DFT results

| Formula | Symmetry | Method | Result |
|---|---|---|---|
| Li$_2$MoO$_4$ (dilithium molybdate) | Pmn2$_1$, #31 | r²SCAN+rVV10, for one domain at 0 K | size of the longitudinal piezoelectric coefficient d along c 17.6 pC/N |
| Nb4ZnC3 | R-3m | DFT (r2SCAN) | energy of formation -0.6 eV/atom |